Computed values

Al(CH3) adlayer on the Pt(111) surface, 1.29 nm² cell by RPBE//rev-vdW-DF2 (remark: not checked against measurements) => average formation energy per adsorbate at a coverage of 0.8 nm⁻², relative to bulk Al and gas-phase CH4 and H2 -1.54 eV, average formation energy per adsorbate at a coverage of 3.1 nm⁻², relative to bulk Al and gas-phase CH4 and H2 -1.45 eV, average formation energy per adsorbate at a coverage of 4.7 nm⁻², relative to bulk Al and gas-phase CH4 and H2 -1.37 eV, average formation energy per adsorbate at a coverage of 6.2 nm⁻², relative to bulk Al and gas-phase CH4 and H2 -1.28 eV, average formation energy per adsorbate at a coverage of 7.8 nm⁻², relative to bulk Al and gas-phase CH4 and H2 -1.04 eV, average formation energy per adsorbate at a coverage of 8.6 nm⁻², relative to bulk Al and gas-phase CH4 and H2 -0.90 eV
neutral Al atom interacting with a neutral Ti atom in vacuum, lowest electronic state found by scalar-relativistic r2SCAN => HOMO energy at 0.15 Å -5.33 eV, HOMO energy at 0.2 Å -4.96 eV, HOMO energy at 0.25 Å -4.52 eV, HOMO energy at 0.3 Å -4.05 eV, HOMO energy at 0.35 Å -2.38 eV, HOMO energy at 0.4 Å -2.62 eV
a-InGaZnO4 obtained at a quenching rate of 3 K ps⁻¹, H atom (neighbours Zn at 1.74 Å (which has 4 O), In at 1.85 Å (4 O); nearest O at 2.42 and 2.50 Å) at an O vacancy holding one H (charge -1; as H on metal; the missing O was bonded to 2 Ga and 1 Zn; nearest metals Zn at 1.4 Å, Ga at 1.4 Å, Ga at 2.0 Å, Zn at 3.4 Å and Zn at 3.7 Å) by HSE06 on r2SCAN geometries (remark: such values missed their lab check, which had only other elements; a learned potential made the glass; it may ionize in a larger cell; metals trap two of the electrons, and in HSE06 such forms are almost never as stable as charge +1; the sign means little, as η is near 1) => ²H NMR quadrupolar coupling parameter C_Q 0.040 MHz, asymmetry ηQ of the quadrupole coupling tensor 0.92
NH2NH* → NH2N* + H* on Rh(111) by harmonic transition-state theory on optB88-vdW//rev-vdW-DF2 (remark: the same calculation in rev-vdW-DF2 missed its lab check on barriers) => decadic logarithm of the forward rate coefficient in s⁻¹ at 200 °C 1.5, decadic logarithm of the forward rate coefficient in s⁻¹ at 300 °C 3.6, decadic logarithm of the forward rate coefficient in s⁻¹ at 400 °C 5.1, log10 of the reverse rate coefficient in s⁻¹ per surface site at 300 °C, for unit coverages of the reacting species 1.1
W impurity at the Σ7 (21-30)[0001] symmetric tilt grain boundary in hexagonal close-packed Ru, substituting for Ru 2.3 Å from the boundary plane, one solute atom per 0.61 nm² by r²SCAN (remark: this method missed its lab check) => dopant or impurity segregation energy, bulk Ru substitutional site as zero (negative if trapped) -0.25 eV
SiHCl3* → SiCl3* + H* on W(110) by rev-vdW-DF2 (remark: not checked against measurements) => reaction energy with each species adsorbed separately -2.19 eV
Mo [Im-3m], Ag solute atom at the (110) surface, unreconstructed, with the step along [1-11], on the vicinal (5 4 -1) surface with terraces 11.5 Å wide, one Ag per 8.1 Å of step, with Ag in place of a top-layer Mo atom at the step's foot by GGA-PBEsol (remark: converged only to about 0.04 eV) => work function change relative to the clean surface 0.02 eV
RuCl2(CO) adsorbed on Al-terminated RuAl(100) by r2SCAN+rVV10//rev-vdW-DF2 (remark: the same calculation in rev-vdW-DF2 missed its lab check) => ΔEf (vs. Ru(s), CH4(g), H2O(g), HCl(g), H2(g)) -1.34 eV
the reaction Ir(acac)* + H* → Ir* + Hacac* on Si-terminated IrSi(011) (axes b < a < c), Hacac: acetylacetone (enol), acac: acetylacetonate by r2SCAN+rVV10//rev-vdW-DF2 (remark: the same calculation in rev-vdW-DF2 missed its lab check) => energy barrier measured from the isolated adsorbed reactants 1.81 eV
shorted metal-ferroelectric-metal structure of Pca2_1 Hf0.5Zr0.5O2(001) with Rh(110) as top and bottom electrodes, 8 cation planes thick, ordered alloy, fcc Rh strained to fit the film, abrupt single-domain model, polarization counted from cubic fluorite by TASK on r2SCAN+rVV10 geometries (remark: the same calculation in HSE06 missed its lab check) => electron SBH at the interface on the tail side of the polarization vector 2.78 eV, conduction-band offset from the electrode Fermi level (P toward the interface) 2.92 eV, p-type Schottky barrier with polarisation pointing away from the interface 2.56 eV, hole Schottky barrier height with polarization pointing toward the interface 2.41 eV
interstitial hydrogen near the interface between amorphous Hf0.5Zr0.5O2 and the underlying amorphous SiO2, 1.3 Å into the amorphous SiO2 from interface 1, bonded to 1 O at charge +1, bonded to 1 Si at charge -1 by HSE (remark: one site in one model; a metastable level; the H stays a proton, with its electrons on the stack's own atoms; its depth differs with its charge; this method missed its lab check; includes rebonding) => total mass-weighted displacement, 0/-1 5.3 amu^½ Å
gas-phase reaction GeH3(SH) → GeH3 + SH by PBE0-D3(BJ) (remark: not checked against measurements) => enthalpy of bond dissociation at 298 K 321.9 kJ mol⁻¹, reaction entropy at a temperature of 298 K and a pressure of 1 bar 138 J/(mol K)
α-cristobalite SiO2(101) with 4.9 single silanols per nm², band of the torsion of OH bonded to Si (one mode per cell) at the reacting site before the step O-HfCl3* + NH3 → O-HfCl2(NH2)* + HCl (earlier: HfCl4 binds at O-H and loses Cl as HCl), 1.6 nm² cell by rev-vdW-DF2 (remark: such values missed their lab check in r2SCAN+rVV10) => harmonic vibrational frequency 501 cm^-1
the gas-phase dissociative ionization e⁻ + BCl3 → BCl2 + Cl⁺ + 2 e⁻ by CCSD(T)//ωB97X-D3(BJ) (remark: not checked against measurements) => thermodynamic threshold energy at 0 K 17.94 eV
H2S adsorbed on diamond(111), with one H on each top C atom, coverage 1.14 per nm², intact by ωB97M-V//r2SCAN+rVV10 (remark: not checked against measurements) => adsorption energy (negative if bound) -0.17 eV
aqueous reaction H2O + [SiH(OH)(BH3)(SiH3)]⁻ → [Si(OH)2(BH3)(SiH3)]⁻ + H2, undissociated molecules at 1 mol/L in pure water, no explicit solvent by ωB97M-V/SMD//B3LYP-D4 (remark: checked against only a few measurements) => reaction Gibbs energy ΔrG at 25 °C -75.2 kJ mol⁻¹, change in electronic energy on reaction -64.9 kJ mol⁻¹
the reactant complex of the gas-phase insertion IrCl(CO)3 + SiCl2 → Ir(SiCl3)(CO)3, singlet by PBE0-D3(BJ)//ωB97X-D3(BJ) (remark: not checked against measurements) => enthalpy relative to the separated reactants at 298 K -103.6 kJ mol⁻¹
TiN (100), bare, bis(dimethylamino)dimethylsilane adsorbed, 1.16 nm² cell, gas at 10 Pa by transition-state theory on r2SCAN+rVV10 (remark: not checked against measurements) => log10 of the equilibrium fractional coverage of the molecular (non-dissociated) precursor state at 250 °C, ignoring its reactions -3.5
neutral V atom interacting with a neutral Hf atom in vacuum, lowest electronic state found, head-on collision, by centre-of-mass energy by scalar-relativistic MP2 (remark: not checked against measurements; lacks spin-orbit coupling, which matters here) => apsis of the collision at 100 eV 1.030 Å
isolated neutral Li–Li atom pair, lowest electronic state found, classical scattering by the repulsive part of the potential, by centre-of-mass energy by scalar-relativistic r2SCAN (remark: not checked against measurements) => σm at 100 eV 0.606 Å², σm at 300 eV 0.212 Å², σm at 1000 eV 0.0490 Å²
bare (111) face of copper, 2,2,6,6-tetramethyl-3,5-heptanedione (enol) adsorbed, 1.48 nm² cell by optB88-vdW//r2SCAN+rVV10 (remark: not checked against measurements) => molecular adsorption energy (negative if bound) -0.93 eV
amorphous oxide of Ga and Zn in the atomic ratio 1:5, Zn atom (bonded to 4 O at 1.93 to 2.22 Å), defect-free, quenched sample 2 by r2SCAN with semicore states (remark: such values missed their lab check; a learned potential made the glass) => C_Q (e²qQ/h) of ⁶⁷Zn 25.4 MHz
clean Si0.5Ge0.5(001)-2×1, band of the bend of SiH bonded to Ge and two Si (2 modes per cell) at the reacting site after the step AsH3(g) → AsH2* + H* (at the two atoms of one dimer (bare Si and bare Si)), 2.5 nm² cell by r2SCAN+rVV10 (remark: the product may have lower forms) => intensity-weighted centroid of the harmonic frequencies 616 cm^-1, ν̃_harm with H replaced by ²H 462 cm^-1
TiSi [Pnma], freestanding 0.54-nm-thick (010)-oriented thin film, 3 atomic layers by PBEsol on rescaled r2SCAN geometries (remark: not checked against measurements) => excess energy with respect to bulk at 0 K 0.725 eV atom⁻¹, (E − E_bulk)/A at 0 K (A the nominal surface area) 2.17 J/m^2
ordered In0.75Al0.25As [P-43m], interstitial hydrogen atom (H_{i}), an ordered alloy by HSE => shortest H–As separation, defect charge +1 1.55 Å, shortest H–Al separation, defect charge -1 1.69 Å
Se-site Br in free-standing 2H-WSe2 single layer by rev-vdW-DF2 (remark: such values missed their lab check) => (0/+) defect level above the top of the valence band 1.06 eV, (0/+) defect level below the bottom of the conduction band 0.54 eV, (+1/0) charge transition level relative to the vacuum level -4.26 eV, (−/0) defect level above the top of the valence band 1.52 eV, (−/0) defect level below the bottom of the conduction band 0.08 eV, (0/-1) charge transition level relative to the vacuum level -3.79 eV
amorphous Al2O3 film on amorphous SiO2, interstitial H (charge -1; 2.2 Å into the amorphous Al2O3 from the interface; nearest its centre are H at 0.0 Å, Al at 1.7 Å and Al at 1.9 Å) in a stack by PBEsol on HSE06 geometries (remark: atoms' shifts narrowly missed their lab check; one small model of the interface; includes a wider rearrangement of the stack) => defect-induced Al 2p BE shift in the initial-state approximation (one atom, 1.7 Å from the defect center) -0.54 eV, defect-induced Al 2p BE shift in the initial-state approximation (one atom, 1.9 Å from the defect center) 0.02 eV, defect-induced O 1s BE shift in the initial-state approximation (one atom, 2.3 Å from the defect center) 0.34 eV, defect-induced O 1s BE shift in the initial-state approximation (one atom, 2.4 Å from the defect center) -0.82 eV, defect-induced chemical shift of the oxygen 1s binding energy (initial state, one atom, 3rd highest value among 3 environments at 2.5 Å from the defect centre) -0.72 eV, initial-state O 1s core-electron binding energy shift (ΔCEBE) induced by the defect on one atom lying 2.5 Å from its centre, the 2nd of 3 classes at that radius from highest to lowest value -0.56 eV
theta-Al2O3, lithium interstitial migration, path: the lowest for long-range travel along one line, charge +1 by HSE (remark: not checked against measurements) => migration energy barrier 0.38 eV, volume of migration, defined as +∂Em/∂p 0.8 Å^3, strain derivative of the migration barrier for biaxial strain in the (001) plane (tensile positive) -32 meV/%, strain sensitivity of the diffusion (migration) barrier, ∂Em/∂ε, uniaxial stress along [100], tension positive -20 meV/%
ZrO2 in the amorphous state, reaction Zr-O + NH3 → Zr-NH2 + H-O of one molecule with one Zr-O bond, mean over 3 typical bonds by r2SCAN on r2SCAN+rVV10 geometries (remark: the same calculation in r2SCAN+rVV10 missed its lab check on reaction energies; a learned potential made the glass; the search is unsure in glasses with a metal; at some sites the attacked bond doesn't fully break; at some sites it includes a lasting rearrangement of the glass) => ΔEr with respect to the isolated gas molecule and the empty glass host (exothermic if < 0) 2.12 eV
the reaction SiClCH3* → SiCH3* + Cl* on Si-terminated NiSi2(111) by RPBE//rev-vdW-DF2 => forward barrier Ea,fwd, referenced to the adsorbed reactant 0.24 eV
N vacancy in a sandwich of amorphous Al2O3 between TiN(001) electrodes, 4.2 Å inside the electrode from interface 1, at a site bonded to 6 Ti, 8.6×10¹³ per cm² by r²SCAN (remark: one site in one model) => shortest cross-vacancy Ti-Ti distance 3.05 Å
diffusion of the Al vacancy along the Σ3 (112)[1-10] symmetric tilt grain boundary in CsCl-type IrAl by RPBE (remark: not checked against measurements) => ΔE_seg (reference: same defect in bulk IrAl, negative = segregation favored) 0.37 eV